Calculated properties

r²SCAN+rVV10 predicts that a short-circuited TiN(111)/Hf0.5Zr0.5O2(001)/TiN(111) capacitor with a polar Pca2_1 film and N-terminated electrodes (8 cation planes thick, ordered alloy, rock-salt TiN strained to fit the film, abrupt single-domain model, polarization counted from cubic fluorite, with 1/2 H added for each outermost cation at its top interface, polarized toward the top interface, planes counted from the interface that the polarization points away from) (remark: not checked against measurements; an electrode reconstructed) has a mean Bader charge per cation in cation plane 7 of 2.67 e and a mean Bader charge per cation in cation plane 8 of 2.59 e.

r²SCAN predicts that an H atom (neighbours In at 1.87 Å (which has 5 O), In at 1.92 Å (5 O); nearest O at 2.31 and 2.58 Å) at an O vacancy with one H 3.2 Å away (charge 0; as H on metal; the missing O was bonded to 4 In; the metals nearest to the vacant site are In at 1.9 Å, In at 2.0 Å, In at 2.4 Å, In at 3.8 Å and In at 3.8 Å) in amorphous In-Ga oxide (In:Ga = 3:1) (remark: a learned potential made the glass; it may ionize in a larger cell; this form is never the stable one in HSE06) has a spin-up minus spin-down s-electron count in the atomic PAW sphere of 0.007 electrons.

binary-encounter-Bethe (BEB) theory on G0W0 levels//ωB97X-D3(BJ) gives gaseous GeMe2F2 (name: difluorodimethylgermane) (remark: not checked against measurements) an electron-impact total ionization cross section (TICS) at 12 eV of 0.0285 Å², an electron-impact total ionization cross section (TICS) at 15 eV of 0.409 Å², an electron-impact total ionization cross section (TICS) at 20 eV of 2.62 Å², an electron-impact total ionization cross section (TICS) at 30 eV of 6.29 Å², an electron-impact total ionization cross section (TICS) at 50 eV of 9.72 Å² and an electron-impact total ionization cross section (TICS) at 70 eV of 10.8 Å².

PBEsol on HSE06 geometries predicts that a nitrogen-on-oxygen substitution paired with a gallium-on-hafnium substitution in ZrHfO4 (Pc) (polar orthorhombic phase, Hf and Zr in alternate (001) planes, charge -1, spin 1/2, on the O site with 2 Hf and 1 Zr at a mean 2.11 Å, about C1 symmetry, nucleus: Zr with 6 O at 2.02 to 2.31 Å and 1 N at 2.25 Å, 2.25 Å from the atom with the most spin) (remark: this charge is never the stable one) has a ⁹¹Zr quadrupole coupling constant C_Q of 23.2 MHz and a N↑ − N↓ in the atom's Voronoi cell of -0.004 electrons.

HSE06 on r²SCAN+rVV10 geometries predicts that non-polar orthorhombic Hf0.5Zr0.5O2 (space group Pbcn) doped with 12.5 cat.% Ti (epitaxially strained to the (001) plane of the polar phase at 0% biaxial strain, in its own lowest-energy orientation, single Hf14Zr14Ti4O64 SQS) (remark: not checked against measurements) has an E_HOMO − E_HOMO(polar Pca2_1 film), anion-aligned of -0.31 eV and a ΔE_C relative to the polar Pca21 film (aligned at the anions) of 0.01 eV.

DD-PBE0 on HSE06 geometries predicts that an oxygen vacancy paired with a titanium-on-hafnium substitution in ferroelectric orthorhombic HfO2 (charge -2, spin 1, on the O site with 4 Hf at a mean 2.18 Å, about C1 symmetry, nucleus: Ti with 6 O at 2.19 to 2.36 Å, part of the defect and with the most spin) (remark: transition-metal guests' couplings missed their lab check; much of the isotropic part may be the PAW potential's error; the electron may be partly the host's own; the orbital term is left out, and may be large) has an isotropic HFCC of titanium-47 of 31.4 MHz.

r²SCAN ΔSCF on r²SCAN+rVV10 geometries predicts that a C atom (bonded to H and 2 O, and to O of the surface) of intact adsorbed HCOOH on pristine (0001) facet of hexagonal-phase La2O3 (surface coverage 0.83 nm⁻²) (remark: its lab check passed, but had no case like this; at best metastable, as a reacted form is lower; a bond of the surface opens; a little less sure, as it converged slowly) has a C 1s BE (vs. E_vac of the adsorbate-free surface, one-point calibration to experiment) of 293.15 eV.

harmonic transition-state theory on optB88-vdW//rev-vdW-DF2 predicts that the surface reaction Hf(NH2)I3* + H* ⟶ Hf(NH2)I2* + HI* on the Hf/N-terminated HfN(100) slab (remark: the same calculation in rev-vdW-DF2 missed its lab check on barriers; freeing the products takes more than this barrier; a reactant or product has no intact minimum) has a 200 °C forward rate constant per site at unit coverages, log10(k/s⁻¹) of -15.6, a 300 °C forward rate constant per site at unit coverages, log10(k/s⁻¹) of -10.5 and a 400 °C forward rate constant per site at unit coverages, log10(k/s⁻¹) of -6.9.

r²SCAN+rVV10 predicts that wurtzite ZnO with Be on 8.33% of the cation sites ((0001) film at +2% biaxial strain, one quasi-random Zn44Be4O48 cell, lowest unconstrained path found for polarization reversal in 48 formula units) (remark: not checked against measurements) has a polarization reversal barrier of 54.2 meV per formula unit.

r²SCAN+rVV10 gives the band of the rock of CH2 bonded to C and Zn (mixed with the motion of the slab's own bonds; one mode per cell) at the reacting site after the step O-SiMe3* + ZnEt2 → O-ZnEt* + SiMe3Et (earlier: SiMe3(NMe2) binds at O-H and loses NMe2 as HNMe2) on low-cristobalite SiO2(101) (single-silanol coverage: 4.9 nm⁻²) (lateral cell size 1.6 nm²) (remark: the product may have lower forms; less sure, as it couples to atoms that were held) a band composition (share of the assigned motion) of 46 %.

PBEsol ΔSCF on HSE06 geometries gives an added C atom (bonded to 3 C at 1.41 to 1.55 Å; 0.9 Å into the 4H-SiC from the interface) at interstitial C (charge 0; 0.9 Å into the 4H-SiC from the interface) in a stack of SiO2 on 4H-SiC(1-100) (remark: atoms' shifts narrowly missed their lab check; one small model of the interface; includes a wider rearrangement of the stack; atoms move off their sites) an E_B(C 1s) − ⟨E_B⟩(C 1s inside defect-free 4H-SiC) of 2.15 eV, a C 1s binding energy shift due to initial-state effects, relative to the line averaged over the 4H-SiC interior before the defect is introduced of 2.43 eV and a core-hole screening component of the carbon 1s XPS shift from the mean peak position inside the 4H-SiC without the defect of -0.28 eV.

r²SCAN on HSE06 geometries gives a nitrogen-on-oxygen substitution paired with an iron-on-gallium substitution in β-Ga2O3 (C2/m) (charge +1, spin 5/2, on the Ga site with 6 O at a mean 2.00 Å and the O site with 3 Ga at a mean 1.87 Å, about Cs symmetry, nucleus: Ga with 6 O at 1.93 to 2.07 Å, 3.07 Å from the atom with the most spin, mean of 2 alike) (remark: the isotropic part lacks core polarization; in a test radical the isotropic part was over 25% off the all-electron value) an isotropic hyperfine parameter a(⁶⁹Ga) of 4.63 MHz and an axial hyperfine coupling constant b of ⁶⁹Ga (with A∥ = a + 2b) of 0.72 MHz.

r²SCAN+rVV10 on rescaled rev-vdW-DF2 geometries gives one sulfur atom incorporated on the silicon sublattice of NiSi at 5.0 Å below the Ni/Si-terminated (010) face (axis convention b < a < c) (remark: the same calculation in rev-vdW-DF2 missed its lab check on pure metals) an energy to replace one silicon atom with sulfur, using gaseous H2S minus H2 as the source and solid silicon as the sink of 1.00 eV.

optB88-vdW//rev-vdW-DF2 predicts that NiCp(NO) adsorbed on Al/Ni-terminated NiAl(110) precovered with 10.7 H per nm² (simulation cell of 0.94 nm² in the surface plane) (remark: the same calculation in rev-vdW-DF2 missed its lab check on clean surfaces; the layer rearranges into a higher form than its reference, and a lower one may exist) has an adsorption energy, with more negative values meaning stronger binding of -2.03 eV and a shift in adsorption energy vs. the clean surface (positive if weaker) of 0.20 eV.

LAK on r²SCAN geometries predicts that an In atom (bonded to 6 O at 2.08 to 2.55 Å) in amorphous In-Zn mixed oxide with a molar In-to-Zn ratio of 5:1 (melt-quench model no. 4, without defects) (remark: such values missed their lab check, which had only other elements; a learned potential made the glass) has an indium-115 quadrupolar coupling C_Q of -203 MHz.

r²SCAN predicts that a hydroxyl's H at interstitial H (charge +1) in InGaZnO4 (amorphous, low density, 4.75 g/cm³) (remark: such values missed their lab check, which had only other elements; a learned potential made the glass; some sites aren't minima in HSE06; some sites include a lasting rearrangement of the glass) has an unsigned quadrupolar coupling C_Q of the ²H nucleus, average of 33 sites of 0.255 MHz, a smallest ²H NMR quadrupolar coupling magnitude C_Q in a set of 33 sites of 0.116 MHz, a ²H C_Q magnitude (max. of 33 sites) of 0.312 MHz and a 1σ scatter of absolute ²H C_Q values over 33 sites of 0.048 MHz.

PBEsol on HSE06 geometries predicts that S on Si's site in diamond cubic Si (Fd-3m) (charge +1, spin 1/2, about Td symmetry, nucleus: Si with 4 Si at 2.35 to 2.36 Å, 3.86 Å from the atom with the most spin, mean of 12 alike) has a N↑ − N↓ in the atom's Voronoi cell of 0.006 electrons.

ωB97M-V/SMD//B3LYP-D4 gives the second transition state in the aqueous oxidation of the Si-Si bond of Si(SiH3)(OH)2-SiH3 (a cluster model of silicon) by HO2⁻ (6 further explicit waters, etchant at 1 mol/L, multistep oxidation; at this point: Si-O forms, Si-Si breaks, O-O breaks and H transfer) a Si-Si Wiberg bond order (bond to the leaving group) of 0.68, a partial charge on the central Si from IAO population analysis of 1.25 e and a partial charge on the leaving silicon from intrinsic atomic orbital analysis of 0.29 e.

transition-state theory with Eckart tunneling on ωB97M-V//ωB97X-D3(BJ) gives HfI4 + CH3C(O)OH → Hf(CH3C(O)O)I3 + HI (protonolysis, gas phase) (remark: this method missed its lab check on rates) a log10(k_∞/k_coll) at 100 °C of -4.8, a log10(k_∞/k_coll) at 200 °C of -4.9, a log10(k_∞/k_coll) at 300 °C of -4.9 and a log10(k_∞/k_coll) at 400 °C of -4.9.

PBE0-D3(BJ)//ωB97X-D3(BJ) predicts that the vapor-phase ligand metathesis of SnH2Cl2 with BH3 giving SnH3Cl and BH2Cl (remark: not checked against measurements) has a ΔH of reaction at 298 K of -18.9 kJ mol⁻¹.

r²SCAN gives an O atom (bonded to 4 In; 3.17 Å from the defect) at an O vacancy with one H 4.0 Å away (charge -1; as H on metal; the missing O was bonded to 4 In; the metals nearest to the vacant site are In at 1.7 Å, In at 1.9 Å, In at 2.0 Å, Zn at 3.7 Å and Ga at 3.8 Å) in amorphous In-Ga-Zn oxide (In:Ga:Zn = 4:1:1) (remark: such values missed their lab check; a learned potential made the glass; metals trap two of the electrons, and in HSE06 such forms are almost never as stable as charge +1) an electric quadrupole coupling constant C_Q of the O-17 nucleus of -2.24 MHz and an EFG asymmetry parameter η of 0.70.

RPBE predicts that grain-boundary diffusion of O in the bcc W Σ13 (510)[001] symmetric tilt boundary (remark: the same calculation in r2SCAN missed its lab check) has an excess energy of O on a substitutional site over the most favorable O configuration there of 1.72 eV and an energy of O in the interstitial position above its ground-state configuration there of 0.00 eV.

transition-state theory with Eckart tunneling on ωB97M-V//ωB97X-D3(BJ) predicts that the gas-phase ligand exchange TaH2F3 + SiH4 → TaH3F2 + SiH3F (remark: not checked against measurements) has a log10 k at 100 °C (high-pressure limit, k in cm³ molecule⁻¹ s⁻¹) of -21.7, a log10 k at 200 °C (high-pressure limit, k in cm³ molecule⁻¹ s⁻¹) of -19.9, a log10 k at 300 °C (high-pressure limit, k in cm³ molecule⁻¹ s⁻¹) of -18.7 and a log10 k at 400 °C (high-pressure limit, k in cm³ molecule⁻¹ s⁻¹) of -17.9.

r²SCAN molecular dynamics gives a recoiling Al atom in AlF3 (α-AlF3 structure, bonded to 6 F, 176-atom cell at 0 K, kicked about 3° off [11-20], 38° from pointing at a bonded neighbour, on a line that passes 0.2 Å from the Al atom 4.8 Å ahead, one trajectory after a recoil of 61.6 eV) a number of aluminum vacancies remaining of 1, a number of fluorine vacancies remaining of 1, a final N_int + N_off-site + N_antisite of 5, a number of atoms that replaced another atom of the same element of 2 and a final displacement of the primary knock-on atom of 2.8 Å.